Within PBEsol on rescaled r2SCAN geometries, an unsupported (101) film with a thickness of 0.75 nm, made of copper dialuminide (CuAl2) (I4/mcm, no. 140) (slab of 12 atomic layers cleaved to leave Al 0.34 Å above the underlying Cu plane on each face, upper face carrying an ordered array of 4.3 H adatoms per nm²) is found to have a Fermi-level DOS normalized per conductor atom of 0.379 states/(eV atom).
Within HSE06, Si on the N site (Si_N) in β-silicon nitride (charge +2, spin 1/2, on the N site with 3 Si at a mean 1.73 Å, about C1 symmetry, nucleus: N with 3 Si at 1.68 to 1.75 Å, 3.03 Å from the atom with the most spin) is found to have a ¹⁴N isotropic hyperfine coupling constant of 17.8 MHz, a nitrogen-14 anisotropic hyperfine parameter (A∥ − a)/2 of 5.14 MHz, a ¹⁴N quadrupole coupling constant e²qQ/h of -1.70 MHz, a quadrupolar asymmetry parameter η_Q of 0.07, a Voronoi spin population of the atom of 0.093 electrons and a local s-channel spin population (PAW-sphere projection) of 0.007 electrons.
The reaction [C4H10N]* + HfCl4 → Cl* + [C4H10N]HfCl3 at a full inhibitor layer of butylamine (bound by BuNH2 + OH* → C4H10N* + H2O; 4.2 per nm²) on amorphous HfO2 with 6.7 OH per 100 Å² of surface (A = 1.19 nm², P = 10 Pa) was studied in transition-state theory on HSE06-D3(BJ)//r2SCAN+rVV10 (remark: not checked against measurements; one patch of a glass that a learned potential made; with estimated vibrations), where its log10 of the net turnover frequency in s⁻¹ at 150 °C, neglecting competing reactions equals -1.9, its log10 of the net turnover frequency in s⁻¹ at 250 °C, neglecting competing reactions equals -1.8 and its log10 of the net turnover frequency in s⁻¹ at 350 °C, neglecting competing reactions equals -1.8.
Within rev-vdW-DF2, HF* dissociation to F* and H* on the Si-terminated Mo5Si3(110) surface is found to have a F-H separation at the saddle point for the dissociating bond of 1.25 angstrom, an imaginary frequency of the transition state (magnitude, rigid slab) of 910 cm-1, a total net Bader charge of the adsorbed species in the TS geometry of -0.50 e and a ZPE correction to the forward barrier of -0.14 eV.
I atom loss from gaseous SiHClI to form SiHCl was studied in CCSD(T)//ωB97X-D3(BJ) (remark: not checked against measurements), where its bond dissociation energy D_0 equals 1.81 eV.
Within r2SCAN, P42/nmc-phase HfO2 whose cation sites are 9.38% Zn and whose O sites are 4.69% vacant, the vacancies compensating the dopant (fully relaxed, single Hf29Zn3O61 SQS) (remark: not checked against measurements; the tetragonal cell is distorted, and is tetragonal only on average) is found to have a mean optical dielectric constant of 4.61.
Within transition-state theory on r2SCAN+rVV10, the reaction Si-N + CH3OH → Si-OCH3 + H-N of one molecule with one Si-N bond in SiN:H (amorphous, H content 20 at.%, model Si44N62H26) (one representative scissile bond (1.76 Å), attacked Si centre bound to 4 N, leaving-group N bound to 1 H and 2 Si at 103° and 121° to the scissile bond) (remark: not checked against measurements; the glass is a bond-switching model; other bonds change too; may be several orders of magnitude too high; the attacked bond doesn't fully break; no tunnelling or back reaction) is found to have a log10 per-bond rate (s⁻¹, equilibrated with 1 bar of gas, 25 °C) of -40.8.
The Al-vacancy pair (Al_Zn–Vac_Zn) in zincite (zinc oxide) (at the global minimum of its migration energy profile) was studied in r2SCAN (remark: a rival form or path lies close; not checked against measurements), where its lowest eigenvalue of the elastic dipole tensor in charge state -1, with the Fermi level at the VBM (positive for lattice expansion) equals -4.6 eV, its middle eigenvalue of the elastic dipole tensor, charge state -1, E_F at the valence band maximum (positive for lattice expansion) equals -3.9 eV and its maximum principal elastic dipole, charge -1, E_F − E_VBM = 0 (positive for expansion) equals -2.6 eV.
Within HSE06-D3(BJ) on r2SCAN+rVV10 geometries, a MoSSe monolayer stacked on a MoSe2 monolayer in the AbA BaB configuration with its S-Mo-Se planes running upward (stacking sequence read from the bottom up, capital letters denote anions, lattice-matched by strain) (remark: not checked against measurements) is found to have a ΔV (top vacuum − bottom vacuum) of 713.4 mV.
O substituting for As at the Ga core of a 30° Shockley partial in gallium arsenide (GaAs) (F-43m, no. 216) (Burgers vector 1/6⟨112⟩, line along ⟨110⟩, glide plane (111), core structure: glide set, with its core atoms paired along the line, one defect per 16.0 Å of line) was studied in r2SCAN (remark: this method missed its lab check in Si; includes the potential of a charged line, which depends on the cell), where its defect–dislocation binding energy at E_F = E_V + 0.18 eV, positive for attraction equals 0.95 eV and its defect–dislocation binding energy at E_F = E_V + 0.88 eV, positive for attraction equals 0.82 eV.
The etch step (*C)3SiH + H2O(g) + H2O(g) → (*C)3Si(OH) + H2(g) + H2O(g) (H2O replacing H, with a second H2O as the proton's relay) on H-terminated 4H-SiC(0001) (one H per surface Si atom) (simulation box with 0.98 nm² in-plane area) was studied in HSE06-D3(BJ)//r2SCAN+rVV10 (remark: not checked against measurements; on the hexagonally stacked one of this polytype's two terraces), where its pre-reaction coadsorption energy of the two molecules (negative values indicate binding) equals -0.47 eV, its energy of reaction for infinitely separated reactants and products equals -0.81 eV, its ΔE_rxn from isolated reactants to adsorbed products (before desorption) equals -1.14 eV and its ΔE_des for removal of both gas-phase products equals 0.33 eV.
Within PBE0-D3(BJ)//ωB97X-D3(BJ), gaseous Rh(OH)2 (name: dihydroxorhodium) (remark: the doublet is spin-contaminated, so the true gap may differ much) is found to have an electronic energy of the S = 1/2 state relative to the S = 3/2 state of 0.27 eV.
W diffusion via vacancies in titanium aluminum nitride Ti2AlN (P6_3/mmc, no. 194) (on the Al sublattice, in a pair with one Al vacancy) was studied in optB86b-vdW on r2SCAN geometries (remark: not checked against measurements), where its vacancy–solute binding energy, positive for attraction equals 0.02 eV.
gaseous SF5 (name: sulfur pentafluoride) was studied in r2SCAN-D4//ωB97X-D3(BJ) (remark: not checked against measurements), where its IE_v equals 11.47 eV, its EA (vertical) equals 2.06 eV and its vertical detachment energy (VDE) of the anion equals 4.86 eV.
the reaction PF2* → PF* + F* on Si-terminated hexagonal MoSi2(10-11) was studied in harmonic transition-state theory on r2SCAN+rVV10//rev-vdW-DF2 (remark: the same calculation in rev-vdW-DF2 missed its lab check on barriers; the surface itself rearranges), where its log10 of the rate constant of the forward reaction in s⁻¹ at 200 °C equals 4.9, its log10 of the rate constant of the forward reaction in s⁻¹ at 300 °C equals 6.3, its log10 of the rate constant of the forward reaction in s⁻¹ at 400 °C equals 7.3 and its log10 of the backward rate constant in site⁻¹ s⁻¹ at 300 °C and unit coverages equals 3.2.
Within ωB97X-D3(BJ), the ligand redistribution SiHCl3(g) + Al(CH3)3(g) → SiHCl2CH3(g) + Al(CH3)2Cl(g) is found to have an entropy of the singlet transition state relative to the separated reactants at 298 K and 1 bar of -188.3 J/(mol K) and a ZPE correction to the singlet barrier height measured from the isolated reactants of 8.8 kJ/mol.
The reaction O-H* + Si2Cl6 → O-Si(SiCl3)Cl2* + HCl (first ligand exchange; SiCl3 = trichlorosilyl) on alpha-cristobalite SiO2 (101) surface, single silanol coverage 4.9 /nm² (slab model with a 1.63 nm² lateral cell) was studied in r2SCAN+rVV10 (remark: this method missed its lab check on barriers), where its activation barrier relative to the adsorbed state equals 0.73 eV, its ΔE_TS with reactants at infinite separation as reference equals 0.13 eV, its E_a,rev (from adsorbed products) equals 0.89 eV and its energetic span δE, max(E_j − E_i) with state j after state i, desorption included equals 0.73 eV.
the gas-phase dissociative ionization e⁻ + Nb(NtBu)H2 → NbH2⁺ (rearranged) + NtBu + 2 e⁻ was studied in B2GP-PLYP-D3(BJ)//ωB97X-D3(BJ) (remark: not checked against measurements), where its reaction threshold energy from thermochemistry at 0 K equals 13.07 eV.
A C atom (bonded to H and 2 C) of intact adsorbed Pt(MeCp)Me3 on O-precovered Ru(0001) (0.25 ML, hcp sites, 2×2) (coverage 0.99 × 10¹⁴ cm⁻²) was studied in r2SCAN ΔSCF on r2SCAN+rVV10 geometries (remark: its lab check passed, but had no case like this; partly dissociated, with a bond stretched by over 18%), where its C 1s binding energy (referenced to the Fermi level, calibrated to one measured line) equals 283.30 eV.
Fe on Al's site in L12 Al3Sc (Pm-3m) was studied in PBEsol (remark: not checked against measurements), where its lowest principal elastic dipole moment (positive sign: defect expands the lattice) equals -3.0 eV, its middle principal value of the elastic dipole tensor P_ij (positive = expands the crystal) equals -3.0 eV and its elastic dipole tensor, max. principal value (> 0 for expansion) equals -2.6 eV.
Within rev-vdW-DF2//r2SCAN+rVV10, the etch step (*Si)2(*SiH)CF + HF(g) → (*Si)(*SiH)CHF + *SiF (HF breaking the C-Si back bond; C in place of the reacting Si atom) on H-terminated Si(100)-(2×1) (one H per dimer atom) (simulation box with 1.18 nm² in-plane area) (remark: r2SCAN+rVV10 missed its lab check on barriers) is found to have an activation barrier relative to the adsorbed reactants of 1.64 eV, a saddle-point energy relative to the separated-reactant asymptote of 1.27 eV and a backward barrier of 2.05 eV.
The reaction NH3(g) → NH2* + H* (dissociative adsorption; NH2 goes to the Ga atom and H to the N atom) at two bonded surface atoms (bare Ga and bare N) on unpassivated clean Al0.25Ga0.75N(10-10) surface (slab model with a 1.29 nm² lateral cell) was studied in r2SCAN+rVV10 (remark: this method missed its lab check on barriers; one random arrangement of the alloy; the adsorbed state is at another site), where its activation barrier relative to the adsorbed state equals 1.18 eV.
Within B3LYP-D4/C-PCM, the third transition state in the aqueous cleavage of the Si-O bond of Si(OH)3-OB(OH)3⁻ (a cluster model of borosilicate glass) by H3PO4 (3 further explicit waters, etchant at 1 mol/L, associative path; at this point: Si-O breaks and H transfer) is found to have a silicon–oxygen separation along the bond to the leaving group of 2.138 angstrom and a magnitude of the imaginary vibrational frequency of 83 cm-1.
Within r2SCAN, a Hf atom (bonded to 4 O at 1.94 to 2.08 Å and 1 F at 2.06 Å; bonded to the added F; 3.4 Å into the monoclinic HfO2(010) from the electrode's outer plane) at interstitial F (2.0 Å into the monoclinic HfO2(010) from the electrode's outer plane) in a stack of m-phase HfO2(010) film between TiN(001) contacts (remark: one small model of the interface; the stack has a lower, rebuilt form; includes a wider rearrangement of the stack; atoms move off their sites) is found to have a Bader charge on Hf in the ground state of 2.65 e and an electron gain on the core-hole atom in bands within about 1 eV of the Fermi level of 0.63.
Within ωB97M-V/SMD//B3LYP-D4, the third transition state (TS3) on the pathway in which NH2O⁻ attacks SiF3-OSi(OH)3 (a cluster representing SiO2) in water and cleaves its Si–O bond (3 further explicit waters, etchant at 1 mol/L, associative path; at this point: H transfer) is found to have a Wiberg bond order (WBO) of the silicon–oxygen bond to the leaving group of 0.56, a partial charge on the central Si from IAO population analysis of 1.92 e and a leaving-oxygen IAO charge of -1.05 e.
Within rev-vdW-DF2, CH3Cl on Si-terminated TaSi2(10-12) (remark: this method missed its lab check on binding energies) is found to have a ΔG_ads (harmonic approximation, 200 °C, 10 Pa) of 0.77 eV, a ΔG_ads (harmonic approximation, 300 °C, 10 Pa) of 0.99 eV and a ΔG_ads (harmonic approximation, 400 °C, 10 Pa) of 1.21 eV.
Within PBEsol, La4C2Br5 (Immm, no. 71) (r²SCAN geometry, a < b < c setting) (remark: without dispersion, so weakly bound layers or chains may lie too far apart) is found to have a ⟨v_F⟩ of 4.13 ×10⁵ m/s.
Within rev-vdW-DF2, an adlayer of MoCp on Mo(321) (slab area 1.11 × 10⁻¹⁴ cm² per cell) (remark: not checked against measurements; at best metastable in rev-vdW-DF2; lies above a mixture of thinner and denser layers in rev-vdW-DF2) is found to have a ΔE_f per adsorbate at 5.4 nm^-2 vs. Mo(s), CH4(g), H2(g), mean of 5.82 eV.
the reaction NbCp(CO)4* + H* → Nb(CO)4* + CpH* on Si-terminated NbSi2(10-12) was studied in harmonic transition-state theory on RPBE//rev-vdW-DF2 (remark: the surface itself rearranges; the saddle is only one stage's, and another may be higher; the barrier may be far too high, as the path may not begin at the reactant's lowest pose; DFT didn't follow the whole path), where its log10 of the backward rate constant in site⁻¹ s⁻¹ at 300 °C and unit coverages equals -6.1.
Within HSE06 on r2SCAN geometries, an O atom (bonded to 3 Ga at 1.84 to 2.11 Å) in a-InGaZnO (In:Ga:Zn = 2:3:1) (pristine structure from quench run 1) (remark: such values missed their lab check; a learned potential made the glass) is found to have a ¹⁷O NMR quadrupolar coupling parameter C_Q of 4.51 MHz.
gaseous SiF3(acac) (name: (acetylacetonato)trifluorosilane) was studied in ωB97X-D3(BJ), where its F-Si-O bond angle (min.) equals 84 deg, its largest ∠F–Si–O equals 180 deg and its O–Si–O angle equals 89 deg.
Within r2SCAN, an O atom (bonded to 1 In, 1 Ga and 1 Zn; 3.41 Å from the defect) at interstitial H (charge -1; as a hydroxyl; nearest metals Zn at 2.4 Å, Zn at 2.5 Å, Ga at 2.5 Å, Zn at 2.9 Å and Zn at 3.1 Å) in non-crystalline InGaZnO4 formed by cooling at 270 kelvin per picosecond (remark: not checked against measurements; a learned potential made the glass; metals trap two of the electrons, and in HSE06 such forms are almost never as stable as charge +1; without the cell's charged background, about 0.2 eV higher per unit of positive charge; with the core hole its sign may differ) is found to have an initial-state O 1s core-level binding energy shift relative to the O average in the defect-free film of -0.14 eV and an initial-state O 1s core-level shift (CLS) from the same atom's binding energy in the pristine structure of 0.11 eV.